Simulation summary

Si(001)-(2×1):Cl surface, band of the Ge-Cl stretch of Cl bonded to Ge (one mode per cell) at the reacting site before the step GeH4(g) + Cl* → GeH3* + HCl(g) (at a surface Ge atom next to Si), supercell cross-section 2.4 nm² by r2SCAN+rVV10 (remark: not checked against measurements; this method's intensities are noisy on Si and Ge, and weak ones by twofold or more) => infrared intensity (per cell, field normal to the surface) 8.2 km/mol
α-cristobalite SiO2(101) with 4.9 single silanols per nm², band of the O-H stretch of hydrogen-bonded OH bonded to Si (the lower in wavenumber of 2 such; one mode per cell) at the reacting site after the step O-H* + Hf(MeCp)2Me(OMe) → O-Hf(MeCp)2(OMe)* + CH4, 1.6 nm² cell by r2SCAN+rVV10 (remark: not checked against measurements; the product may have lower forms) => infrared intensity (per cell, field normal to the surface) 53 km/mol
β-Si3N4(0001) with 6.0 NH2/nm² and 6.0 NH/nm², band of the C-H stretch of CH3 bonded to N (mixed with the symmetric C-H stretch of CH2 bonded to C and N; the 4th highest in wavenumber of 4 such; 2 modes per cell) at the reacting site after the step N-H* + Hf(NEtMe)4 → N-Hf(NEtMe)3* + HNEtMe, supercell cross-section 1.5 nm² by PBEsol (remark: not checked against measurements; the product may have lower forms; rough, from few k-points) => infrared intensity (per cell, summed over both in-plane directions) 300 km/mol